First-principles data

Compound	Space group	Case	Method	Result
Fe3Co4Ni5	P2/m	substitutional Pt on the Ni site (Pt_Ni) (site 1 of 3), 1 out of 10	DFT-LDA	D(E) averaged from about 0.4 eV below to about 0.4 eV above E_F 0.983 states/eV per atom; spin polarization near E_F -42.12 %; net spin magnetization integrated over the cell 34.58 μ_B; highest spin moment of any atom 2.671 μ_B
TaNb2WS8	Imm2	-	PBEsol+DMFT	largest lasting magnetic moment of any d shell in the paramagnetic regime 0.255 μ_B; max. d-shell μ_inst 1.684 μ_B; QP mass enhancement 1.130
Bi2Sb2S2TeSe3	Cm	-	rev-vdW-DF2	ΔE_mix vs. Cm BiSbSTe2 and Cm BiSbSSe2 19.27 meV per atom
Ta2Nb2VN5	P-6m2	neutral interstitial N (N_i), 40-atom supercell, elemental reference states	PET-OMAD-S (machine-learned potential)	formation enthalpy 3.6 eV
Mg2Cd3Se5	Cm	-	r2SCAN meta-GGA	length of lattice vector a 14.21 Å; lattice parameter b 12.87 Å; c 10.48 Å
NbW3Se5Te3	P1	substitutional Br on the Se site (Br_Se) (site 5 of 5), 1 out of 10	rVV10	D(E) averaged from about 0.4 eV below to about 0.4 eV above E_F 0.373 states/eV per atom
SrZrPI	R3m	-	PET-OMat-S (machine-learned potential)	enthalpy of formation -1.1 eV per atom
SrRuP2O8	C2/m	-	optPBE-vdW	highest spin moment of any atom 1.398 μ_B